{"formula": "gas-phase reaction VOCl3 + H2O → VOCl2(OH) + HCl", "xc": "transition-state theory on CCSD(T)//PBE0-D3(BJ)", "remark": "not checked against measurements; the barrier from the reactants' complex may be much higher", "log10(k′/s⁻¹), with k′ the pseudo-first-order rate constant at 100 Pa co-reactant and 200 °C": -4.0, "log10(k′/s⁻¹), with k′ the pseudo-first-order rate constant at 100 Pa co-reactant and 300 °C": -2.8, "log10(k′/s⁻¹), with k′ the pseudo-first-order rate constant at 100 Pa co-reactant and 400 °C": -1.9}
{"formula": "gas-phase reaction P(NEt2)3 + H2O → P(NEt2)2(OH) + HNEt2", "xc": "transition-state theory on PBE0-D3(BJ)", "remark": "not checked against measurements; the barrier from the reactants' complex may be much higher", "log10(k′/s⁻¹), with k′ the pseudo-first-order rate constant at 100 Pa co-reactant and 200 °C": -12.9, "log10(k′/s⁻¹), with k′ the pseudo-first-order rate constant at 100 Pa co-reactant and 300 °C": -10.3, "log10(k′/s⁻¹), with k′ the pseudo-first-order rate constant at 100 Pa co-reactant and 400 °C": -8.5}
{"formula": "gas-phase reaction SiMe3(OEt) + H2O → SiMe3(OH) + EtOH", "xc": "transition-state theory on ωB97M(2)//PBE0-D3(BJ)", "remark": "not checked against measurements; the barrier from the reactants' complex may be much higher", "log10(k′/s⁻¹), with k′ the pseudo-first-order rate constant at 100 Pa co-reactant and 200 °C": -12.2, "log10(k′/s⁻¹), with k′ the pseudo-first-order rate constant at 100 Pa co-reactant and 300 °C": -9.8, "log10(k′/s⁻¹), with k′ the pseudo-first-order rate constant at 100 Pa co-reactant and 400 °C": -8.0}
{"formula": "the gas-phase reaction SeH2 + NH3 → SeH(NH2) + H2", "xc": "transition-state theory on ωB97M-V//PBE0-D3(BJ)", "remark": "not checked against measurements; the barrier from the reactants' complex may be much higher", "log10(k′/s⁻¹), with k′ the pseudo-first-order rate constant at 100 Pa co-reactant and 200 °C": -31.1, "log10(k′/s⁻¹), with k′ the pseudo-first-order rate constant at 100 Pa co-reactant and 300 °C": -25.2, "log10(k′/s⁻¹), with k′ the pseudo-first-order rate constant at 100 Pa co-reactant and 400 °C": -21.0}
{"formula": "gas-phase reaction TiCp2Cl2 + H2 → TiCpHCl2 + CpH", "xc": "transition-state theory on ωB97M(2)//PBE0-D3(BJ)", "remark": "not checked against measurements", "log10(k′/s⁻¹), with k′ the pseudo-first-order rate constant at 100 Pa co-reactant and 200 °C": -17.9, "log10(k′/s⁻¹), with k′ the pseudo-first-order rate constant at 100 Pa co-reactant and 300 °C": -14.1, "log10(k′/s⁻¹), with k′ the pseudo-first-order rate constant at 100 Pa co-reactant and 400 °C": -11.3}
{"formula": "gas-phase reaction Si(nPr)Cl3 + NH3 → SiCl3(NH2) + C3H8", "xc": "transition-state theory on ωB97M-V//PBE0-D3(BJ)", "remark": "not checked against measurements; the barrier from the reactants' complex may be much higher", "log10(k′/s⁻¹), with k′ the pseudo-first-order rate constant at 100 Pa co-reactant and 200 °C": -21.0, "log10(k′/s⁻¹), with k′ the pseudo-first-order rate constant at 100 Pa co-reactant and 300 °C": -16.9, "log10(k′/s⁻¹), with k′ the pseudo-first-order rate constant at 100 Pa co-reactant and 400 °C": -14.0}
{"formula": "gas-phase reaction Sn(dmap)2 + H2O → Sn(OH)(dmap) + Hdmap", "case": "dmap: 1-dimethylamino-2-propoxo", "xc": "transition-state theory on PBE0-D3(BJ)", "remark": "not checked against measurements; the saddle lies below the separated products; the barrier from the reactants' complex may be much higher", "log10(k′/s⁻¹), with k′ the pseudo-first-order rate constant at 100 Pa co-reactant and 200 °C": -1.4, "log10(k′/s⁻¹), with k′ the pseudo-first-order rate constant at 100 Pa co-reactant and 300 °C": -0.8, "log10(k′/s⁻¹), with k′ the pseudo-first-order rate constant at 100 Pa co-reactant and 400 °C": -0.3}
{"formula": "gas-phase reaction Ba(Me-amd)2 + H2O → Ba(OH)(Me-amd) + HMe-amd", "case": "Me-amd: N,N'-dimethylacetamidinato", "xc": "transition-state theory on ωB97M-V//PBE0-D3(BJ)", "remark": "not checked against measurements; the saddle lies below the separated products; the reactants first form a complex; the barrier from the reactants' complex may be much higher; at the collision or kT/h limit", "log10(k′/s⁻¹), with k′ the pseudo-first-order rate constant at 100 Pa co-reactant and 200 °C": 7.0}
{"formula": "the gas-phase reaction InMe3 + HF → InMe2F + CH4", "xc": "transition-state theory on ωB97M-V//PBE0-D3(BJ)", "remark": "not checked against measurements; the barrier from the reactants' complex may be much higher", "log10(k′/s⁻¹), with k′ the pseudo-first-order rate constant at 100 Pa co-reactant and 200 °C": 3.0, "log10(k′/s⁻¹), with k′ the pseudo-first-order rate constant at 100 Pa co-reactant and 300 °C": 3.1, "log10(k′/s⁻¹), with k′ the pseudo-first-order rate constant at 100 Pa co-reactant and 400 °C": 3.1}
{"formula": "gas-phase reaction GaBr3 + HF → GaFBr2 + HBr", "xc": "transition-state theory on r²SCAN-D4//PBE0-D3(BJ)", "remark": "not checked against measurements; the saddle lies below the separated products; the barrier from the reactants' complex may be much higher", "log10(k′/s⁻¹), with k′ the pseudo-first-order rate constant at 100 Pa co-reactant and 200 °C": 2.4, "log10(k′/s⁻¹), with k′ the pseudo-first-order rate constant at 100 Pa co-reactant and 300 °C": 2.6, "log10(k′/s⁻¹), with k′ the pseudo-first-order rate constant at 100 Pa co-reactant and 400 °C": 2.7}
{"formula": "the gas-phase reaction InEt2(hmds) + H2O → InEt(hmds)(OH) + C2H6", "case": "hmds: bis(trimethylsilyl)amido", "xc": "transition-state theory on CCSD(T)//PBE0-D3(BJ)", "remark": "not checked against measurements; the barrier from the reactants' complex may be much higher", "log10(k′/s⁻¹), with k′ the pseudo-first-order rate constant at 100 Pa co-reactant and 200 °C": -4.9, "log10(k′/s⁻¹), with k′ the pseudo-first-order rate constant at 100 Pa co-reactant and 300 °C": -3.7, "log10(k′/s⁻¹), with k′ the pseudo-first-order rate constant at 100 Pa co-reactant and 400 °C": -2.8}
{"formula": "gas-phase reaction Ti(NMe2)4 + H2O → Ti(NMe2)3(OH) + HNMe2", "xc": "transition-state theory on ωB97M-V//PBE0-D3(BJ)", "remark": "not checked against measurements; the barrier from the reactants' complex may be much higher", "log10(k′/s⁻¹), with k′ the pseudo-first-order rate constant at 100 Pa co-reactant and 200 °C": 1.0, "log10(k′/s⁻¹), with k′ the pseudo-first-order rate constant at 100 Pa co-reactant and 300 °C": 1.2, "log10(k′/s⁻¹), with k′ the pseudo-first-order rate constant at 100 Pa co-reactant and 400 °C": 1.4}
{"formula": "gas-phase reaction SbBr3 + H2O → SbBr2(OH) + HBr", "xc": "transition-state theory on PBE0-D3(BJ)", "remark": "not checked against measurements; the saddle lies below the separated products; the barrier from the reactants' complex may be much higher", "log10(k′/s⁻¹), with k′ the pseudo-first-order rate constant at 100 Pa co-reactant and 200 °C": -2.3, "log10(k′/s⁻¹), with k′ the pseudo-first-order rate constant at 100 Pa co-reactant and 300 °C": -1.4, "log10(k′/s⁻¹), with k′ the pseudo-first-order rate constant at 100 Pa co-reactant and 400 °C": -0.7}
{"formula": "gas-phase reaction SiMe3(NHSiMe3) + NH3 → SiMe2(NH2)(NHSiMe3) + CH4", "xc": "transition-state theory on ωB97M(2)//PBE0-D3(BJ)", "remark": "not checked against measurements; the barrier from the reactants' complex may be much higher", "log10(k′/s⁻¹), with k′ the pseudo-first-order rate constant at 100 Pa co-reactant and 200 °C": -21.2, "log10(k′/s⁻¹), with k′ the pseudo-first-order rate constant at 100 Pa co-reactant and 300 °C": -17.1, "log10(k′/s⁻¹), with k′ the pseudo-first-order rate constant at 100 Pa co-reactant and 400 °C": -14.2}
{"formula": "gas-phase reaction SnF4 + H2S → SnF3(SH) + HF", "xc": "transition-state theory on ωB97M(2)//PBE0-D3(BJ)", "remark": "not checked against measurements; the barrier from the reactants' complex may be much higher", "log10(k′/s⁻¹), with k′ the pseudo-first-order rate constant at 100 Pa co-reactant and 200 °C": 1.0, "log10(k′/s⁻¹), with k′ the pseudo-first-order rate constant at 100 Pa co-reactant and 300 °C": 1.3, "log10(k′/s⁻¹), with k′ the pseudo-first-order rate constant at 100 Pa co-reactant and 400 °C": 1.6}
{"formula": "gas-phase reaction AsH2(tBu) + HF → AsH2F + isobutane", "xc": "transition-state theory on ωB97M-V//PBE0-D3(BJ)", "remark": "not checked against measurements; the barrier from the reactants' complex may be much higher", "log10(k′/s⁻¹), with k′ the pseudo-first-order rate constant at 100 Pa co-reactant and 200 °C": -22.1, "log10(k′/s⁻¹), with k′ the pseudo-first-order rate constant at 100 Pa co-reactant and 300 °C": -17.7, "log10(k′/s⁻¹), with k′ the pseudo-first-order rate constant at 100 Pa co-reactant and 400 °C": -14.6}
{"formula": "the gas-phase reaction SiI4 + H2S → SiI3(SH) + HI", "xc": "transition-state theory on PBE0-D3(BJ)", "remark": "not checked against measurements; the barrier from the reactants' complex may be much higher", "log10(k′/s⁻¹), with k′ the pseudo-first-order rate constant at 100 Pa co-reactant and 200 °C": -9.7, "log10(k′/s⁻¹), with k′ the pseudo-first-order rate constant at 100 Pa co-reactant and 300 °C": -7.4, "log10(k′/s⁻¹), with k′ the pseudo-first-order rate constant at 100 Pa co-reactant and 400 °C": -5.8}
{"formula": "gas-phase reaction RhCl3 + SiH4 → RhHCl2 + SiH3Cl", "xc": "transition-state theory on CCSD(T)//PBE0-D3(BJ)", "remark": "not checked against measurements; a ground state's spin is unsure; the reactants first form a complex; the products need a change of spin; a lower saddle may have been missed; oxidative addition wasn't searched; at the collision or kT/h limit", "log10(k′/s⁻¹), with k′ the pseudo-first-order rate constant at 100 Pa co-reactant and 300 °C": 6.8, "log10(k′/s⁻¹), with k′ the pseudo-first-order rate constant at 100 Pa co-reactant and 400 °C": 6.8}
{"formula": "the gas-phase reaction Zn(iPr)2 + HF → Zn(iPr)F + C3H8", "xc": "transition-state theory on CCSD(T)//PBE0-D3(BJ)", "remark": "not checked against measurements; the barrier from the reactants' complex may be much higher", "log10(k′/s⁻¹), with k′ the pseudo-first-order rate constant at 100 Pa co-reactant and 200 °C": -1.1, "log10(k′/s⁻¹), with k′ the pseudo-first-order rate constant at 100 Pa co-reactant and 300 °C": -0.4, "log10(k′/s⁻¹), with k′ the pseudo-first-order rate constant at 100 Pa co-reactant and 400 °C": 0.1}
{"formula": "gas-phase reaction InI3 + HF → InFI2 + HI", "xc": "transition-state theory on ωB97M-V", "remark": "not checked against measurements; the saddle lies below the separated products; the barrier from the reactants' complex may be much higher", "log10(k′/s⁻¹), with k′ the pseudo-first-order rate constant at 100 Pa co-reactant and 200 °C": -1.7, "log10(k′/s⁻¹), with k′ the pseudo-first-order rate constant at 100 Pa co-reactant and 300 °C": -0.8, "log10(k′/s⁻¹), with k′ the pseudo-first-order rate constant at 100 Pa co-reactant and 400 °C": -0.2}
{"formula": "gas-phase reaction Si2Cl6 + H2O → SiCl3(OH) + SiHCl3", "xc": "transition-state theory on ωB97M(2)//PBE0-D3(BJ)", "remark": "not checked against measurements; the barrier from the reactants' complex may be much higher", "log10(k′/s⁻¹), with k′ the pseudo-first-order rate constant at 100 Pa co-reactant and 200 °C": -14.2, "log10(k′/s⁻¹), with k′ the pseudo-first-order rate constant at 100 Pa co-reactant and 300 °C": -11.2, "log10(k′/s⁻¹), with k′ the pseudo-first-order rate constant at 100 Pa co-reactant and 400 °C": -9.0}
{"formula": "gas-phase reaction InMe3 + H2S → InMe2(SH) + CH4", "xc": "transition-state theory on PBE0-D3(BJ)", "remark": "not checked against measurements; the barrier from the reactants' complex may be much higher", "log10(k′/s⁻¹), with k′ the pseudo-first-order rate constant at 100 Pa co-reactant and 200 °C": -0.3, "log10(k′/s⁻¹), with k′ the pseudo-first-order rate constant at 100 Pa co-reactant and 300 °C": 0.2, "log10(k′/s⁻¹), with k′ the pseudo-first-order rate constant at 100 Pa co-reactant and 400 °C": 0.6}
{"formula": "the gas-phase reaction IrCp(chd) + H2 → IrH(chd) + CpH", "case": "chd: 1,3-cyclohexadiene", "xc": "transition-state theory on CCSD(T)//PBE0-D3(BJ)", "remark": "not checked against measurements; the saddle lies below the separated products; oxidative addition wasn't searched", "log10(k′/s⁻¹), with k′ the pseudo-first-order rate constant at 100 Pa co-reactant and 200 °C": -16.7, "log10(k′/s⁻¹), with k′ the pseudo-first-order rate constant at 100 Pa co-reactant and 300 °C": -12.0, "log10(k′/s⁻¹), with k′ the pseudo-first-order rate constant at 100 Pa co-reactant and 400 °C": -8.7}
{"formula": "gas-phase reaction Zr(OiPr)4 + HF → ZrF(OiPr)3 + iPrOH", "xc": "transition-state theory on PBE0-D3(BJ)", "remark": "not checked against measurements; the reactants first form a complex; the barrier from the reactants' complex may be much higher", "log10(k′/s⁻¹), with k′ the pseudo-first-order rate constant at 100 Pa co-reactant and 200 °C": 6.3, "log10(k′/s⁻¹), with k′ the pseudo-first-order rate constant at 100 Pa co-reactant and 300 °C": 5.5, "log10(k′/s⁻¹), with k′ the pseudo-first-order rate constant at 100 Pa co-reactant and 400 °C": 4.9}